DFT results

LaYPd2O5 [Pm, monoclinic]; WC (remark: doubtful: it includes the strain energy of another functional's geometry); formation energy -2.23 eV per atom